formula; space group; theory; remark; E_form [eV/atom]
Ba3SrTa2O9; P-3m1, No. 164; MACE-MPA-0 (machine-learned potential); -; -3.13
GaB5N4As2; Amm2, No. 38; SevenNet-l3i5 (machine-learned potential); doubtful: it includes the strain energy of another functional's geometry; -0.11
TiBrCl; Imma, No. 74; LAK; doubtful: it includes the strain energy of another functional's geometry; -1.48
Cs2BaV4O12; P4/mmm, No. 123; DFT (PBEsol); -; -2.56
Li2BiAsO6; R3, No. 146; DFT (PBEsol); -; -1.47
In6AlAs5Sb2; Cm, No. 8; PBE+D3; doubtful: it includes the strain energy of another functional's geometry; -0.22
Sr2PbSnF8; P4mm, No. 99; MS2; doubtful: it includes the strain energy of another functional's geometry; -3.07
SrSnO3; Imma, No. 74; SevenNet-0 (machine-learned potential); -; -2.26
K2TaBiO6; Amm2; DFT (LDA); doubtful: it includes the strain energy of another functional's geometry; -2.18
TiTaGe2; Pmm2, No. 25; DFT (PBEsol); -; -0.37
Ga6AsSb5; Cm; DFT (PBE); -; -0.18
InAlSe3; P6_3/mmc, No. 194; DFT (PBEsol); -; -0.55
HfSnS3Se; P3m1, No. 156; DFT (r2SCAN); doubtful: it includes the strain energy of another functional's geometry; -1.13
In4TeSe2S; P3m1, No. 156; PBE+D3(BJ); -; -0.43
PbZnTe2; P3m1, No. 156; MACE-MPA-0 (machine-learned potential); doubtful: it includes the strain energy of another functional's geometry; -0.34
HfW3Si8; Cmmm, No. 65; DFT (PBE); doubtful: it includes the strain energy of another functional's geometry; -0.32